Simulation summary

Within r²SCAN, the (Hf_Ga + V_O) complex in beta-Ga2O3 (with the Ga site 6-coordinated by O (⟨d⟩ = 2.00 Å) and the O site 3-coordinated by Ga (⟨d⟩ = 1.87 Å), net spin moment 1 μ_B at q = +2, 0 μ_B at q = +1, q = +2 metastable) (remark: one charge is never the lowest (negative U); the pair isn't bound at some charges; from an extrapolated curve; such barriers missed their lab check, and real ones can be far lower) is found to have a classical activation energy for electron capture at charge +2, from the CC diagram of 0.20 eV and a Marcus electron-capture barrier, q = +2 of 0.25 eV.

Within HSE, the (Sc_Si + V_Si) complex in 4H-SiC (space group P63mc) (Si(k) and Si(k) sites, total magnetization 2 μ_B (q = -1) and 3 μ_B (q = -2), metastable structure at q = -2) (remark: the same atoms are lower as another defect; the spin is unsure; a lower electronic state was found; the pair isn't bound at some charges; the carrier changes its orbital on the way; one vibration describes it poorly; from an extrapolated curve; such barriers missed their lab check, and real ones can be far lower) is found to have a classical activation energy for electron capture at charge -1, from the CC diagram of 0.13 eV.